DFT (r2SCAN) gives a •As≡Ga2Al dangling bond with an added H, near the Al2O3/GaAs(001) interface with As termination (depth 1.0 Å in GaAs from interface 2, between its lower As-terminated (001) face and Al2O3) (remark: one site in one model; this method missed its lab check) a relaxed As-H bond length, charge 0 of 1.520 angstrom, a harmonic wavenumber of the As-H stretching vibration for charge state 0 of 2077 1/cm, an anharmonic As–H stretch-mode frequency at charge state 0 of 1950 1/cm, a harmonic ω(As-D) at charge state 0 of 1479 1/cm and an anharmonically corrected As-D stretch wavenumber for charge state 0 of 1415 1/cm.